Calculated properties

r2SCAN meta-GGA predicts that the calcium tin oxide CaSnO$_3$ in R$\bar{3}$, no. 148 (remark: doubtful) has a harmonic average of the effective mass of holes over crystal directions of 2.277 m₀.
GLLB-SC predicts that ordered ZrRhSb$_{0.25}$As$_{0.75}$ in P$\bar{4}$3m, no. 215 has a harmonic average of the effective mass of holes over crystal directions of 0.349 m₀.
r2SCAN meta-GGA gives minium (Pb$_3$O$_4$) ((100) plane strained biaxially by -1%) a harmonic average of the effective mass of holes over crystal directions of 1.176 m₀, a ΔE vs. the undeformed cell of 0.656 meV atom⁻¹ and a direction-averaged in-plane stress σ$_{ip}$ (positive for tension) of -0.490 GPa.
r2SCAN meta-GGA gives the yttrium scandium indium nitride YSc$_2$In$_2$N$_5$ in R3m, no. 160 (+1.5% [0001] uniaxial strain) a harmonic average of the effective mass of holes over crystal directions of 0.434 m₀, a ΔE vs. the undeformed cell of 2.738 meV atom⁻¹ and a σ (uniaxial, tension positive) of 4.934 GPa.
DFT (PBEsol) gives the beryllium magnesium telluride Be$_4$MgTe$_5$ in I$\bar{4}$m2, no. 119 (fixed Be$_4$CdTe$_5$ cell) a harmonic average of the effective mass of holes over crystal directions of 0.363 m₀ and a median of the energy distribution of optical transitions of 5.040 eV.
r2SCAN meta-GGA predicts that the sodium silver gold bromide Na$_8$AgAuBr$_6$ in Immm, no. 71 has a harmonic average of the effective mass of holes over crystal directions of 0.552 m₀.
r2SCAN meta-GGA gives C$_6$H$_6$BIO$_2$ in P$\bar{1}$, no. 2 (pressure: 1.5 GPa) a harmonic average of the effective mass of holes over crystal directions of 2.717 m₀.
r2SCAN meta-GGA gives ordered NaBa$_{0.5}$Sr$_{0.5}$BO$_3$ in Cm, no. 8 ((100) plane strained biaxially by -2%) (remark: doubtful) a harmonic average of the effective mass of holes over crystal directions of 2.028 m₀.
GLLB-SC gives CO2-III in Cmce (+2.4% uniaxial strain along [100], other dimensions held) a harmonic average of the effective mass of holes over crystal directions of 4.569 m₀.
r2SCAN meta-GGA gives C9H9ClO3 in P21 (at 1 GPa) a harmonic average of the effective mass of holes over crystal directions of 2.248 m₀.
v2-sregTM gives K$_2$CP$_2$ in I4/mmm, no. 139 a harmonic average of the effective mass of holes over crystal directions of 0.930 m₀.
MN15-L gives the titanium iridium rhodium arsenide Ti$_4$IrRh$_3$As$_4$ in P$\bar{4}$3m, no. 215 (fixed Hf$_4$IrRh$_3$As$_4$ cell) a harmonic average of the effective mass of holes over crystal directions of 0.518 m₀.
DFT-LDA gives the scandium tungsten nitride ScWN$_3$ in R3c, no. 161 (remark: doubtful) a harmonic average of the effective mass of holes over crystal directions of 1.361 m₀.
r2SCAN+D3(BJ) predicts that C$_{14}$H$_8$S$_2$ in P2$_1$/c, no. 14 (pressure: 2 GPa) has a harmonic average of the effective mass of holes over crystal directions of 1.862 m₀.
BEEF-vdW gives InAlMgSiO$_6$ in R3, no. 146 a harmonic average of the effective mass of holes over crystal directions of 2.165 m₀.
r2SCAN meta-GGA gives the radium strontium lead arsenide RaSr$_2$Pb$_6$As$_6$ in P$\bar{3}$1m, no. 162 a harmonic average of the effective mass of holes over crystal directions of 0.852 m₀.